Computed values

Q: What does PET-OMat-S (machine-learned potential) give for calcium zinc germanide (CaZn₃Ge) in I4mm, #107?
A: The arithmetic mean of the Voigt and Reuss shear moduli is 34.67 GPa, the Young's modulus (Voigt–Reuss–Hill average) is 86.57 GPa, the Hill-averaged Poisson ratio is 0.248, the vL (polycrystal) is 4.397 km/s, the transverse wave speed cT in a polycrystalline solid is 2.544 km/s and the ΘD (elastic) is 314.2 K.

Q: What does optB86b-vdW give for Ti3MoWAl in I4/mmm?
A: The ΔEf is -0.2 eV/atom.

Task: estimate the r²SCAN result for the Pd-Cu-Zn compound Pd₂CuZn₆ in P6̄2m, #189.
Answer: ρab (phonon-limited, 300 K) 6.616 micro-ohm cm, c-axis resistivity due to electron-phonon scattering at room temperature 13.30 micro-ohm cm, electron-phonon coupling constant λ 0.334 and conduction-electron mean free path at room temperature 14.01 nm

Task: estimate the SevenNet-l3i5 (machine-learned potential) result for strontium lanthanum nickel antimonide (SrLaNi₂Sb₂) in P3̄m1, #164.
Answer: lowest zone-center optical phonon frequency (negative if imaginary) 70.54 1/cm

Q: What does GW (G₀W₀@r2SCAN) give for Pb₂ClF₅ in I4mm, #107?
A: The calculated VBM–CBM gap is 3.9 eV.

Q: What does WC give for KAlSbH in R3m, #160 (+2% biaxial strain in the (0001) plane, other dimensions held)?
A: The ΔE vs. the undeformed cell is 5.448 meV per atom and the mean in-plane stress (negative in compression) is 1.631 GPa.

Task: estimate the LDA result for AgPtSb in F-43m (remark: without LO-TO splitting).
Answer: top zone-centre optical mode 165 1/cm

Q: What does SevenNet-l3i5 (machine-learned potential) give for cadmium zinc sulfide (CdZnS₂) in Pmn2₁, #31?
A: The volume is 23 Å³/atom.